First-principles data

NaLiC<sub>2</sub> (Imm2), (010) in-plane biaxial strain of +3% by PBE+D4 (remark: doubtful; without LO-TO splitting) -> highest optical phonon frequency at Γ 1865 cm^-1
Ir<sub>2</sub>Cu (I4/mcm) by PET-OMat-S (machine-learned potential) (remark: without LO-TO splitting) -> highest optical phonon frequency at Γ 435 cm^-1
RhAl<sub>2</sub> (Fm-3m), lattice fixed to that of PtAl<sub>2</sub> by GGA-PBEsol (remark: without LO-TO splitting) -> highest optical phonon frequency at Γ 291 cm^-1
SrCaNi<sub>5</sub>Zn<sub>5</sub> (Cmm2) by MACE-MPA-0 (machine-learned potential) (remark: without LO-TO splitting) -> highest optical phonon frequency at Γ 242 cm^-1